First-principles data

Q: What does BEEF-vdW give for Cs2Nb3TcO12 (cesium niobium technetium oxide) (R3m, No. 160)?
A: The magnetic moment is 0.00 μ_B/atom.

Q: What does r²SCAN give for MgThTe3 (Cmcm)?
A: The magnetic moment is 0.00 μ_B/atom.

Task: estimate the r2SCAN+rVV10 result for NbOI2 (niobium oxide diiodide) (P-1, No. 2).
Answer: magnetic moment 0.00 μ_B/atom

Q: What does HSE give for TlAlTeO6 (P312)?
A: The magnetic moment is 0.00 μ_B/atom.

Task: estimate the DFT-LDA result for SrRhSb (P-6m2).
Answer: magnetic moment 0.00 μ_B/atom

Q: What does HSE give for Li2MgZnSb2 (lithium magnesium zinc antimonide) (Pmc21, No. 26)?
A: The magnetic moment is 0.00 μ_B/atom.

Q: What does r²SCAN give for Hf2Zr2Nb3H (hafnium zirconium niobium hydride) (I-4m2, No. 119)?
A: The magnetic moment is 0.00 μ_B/atom.

Task: estimate the GGA-PBEsol result for Th2AlGe2 (thorium aluminum germanide) (P4/mbm, No. 127).
Answer: magnetic moment 0.00 μ_B/atom

Q: What does r2SCAN+rVV10 give for Nb2VRu3 intermetallic (Pmma, No. 51)?
A: The magnetic moment is 0.00 μ_B/atom.

Task: estimate the r2SCAN+rVV10 result for NaCl-type zirconium monosulfide.
Answer: magnetic moment 0.00 μ_B/atom

Task: estimate the r2SCAN+rVV10 result for ClRhS (Pmmn, No. 59).
Answer: magnetic moment 0.00 μ_B/atom

Task: estimate the r²SCAN result for SrYPt2As2 (strontium yttrium platinum arsenide) (P63/mmc, No. 194).
Answer: magnetic moment 0.00 μ_B/atom

Task: estimate the r²SCAN result for K2MnP2 (potassium manganese phosphide) (Ibam, No. 72) (remark: the magnetic order is undecided).
Answer: magnetic moment 0.60 μ_B/atom

Q: What does r2SCAN+rVV10 give for Cs2GeO8V2 (P-3, No. 147)?
A: The magnetic moment is 0.00 μ_B/atom.

Q: What does HSE06+D3 give for Hg2HfCl6 (mercury hafnium chloride) (P-1, No. 2)?
A: The magnetic moment is 0.00 μ_B/atom.

Q: What does r2SCAN+rVV10 give for MgInGaSe4 (magnesium indium gallium selenide) (I-4, No. 82)?
A: The magnetic moment is 0.00 μ_B/atom.